{"formula": "HfF2I2", "sg": "Cmmm", "case": "under 0.5 GPa pressure", "xc": "HSE06@PBE", "calculated E_gap [eV]": 2.7}
{"formula": "ordered LiBr0.75Cl0.25", "sg": "Pm-3m", "case": "applied [001]–[110] shear of +2.25%", "xc": "GGA-PBEsol", "calculated E_gap [eV]": 5.2}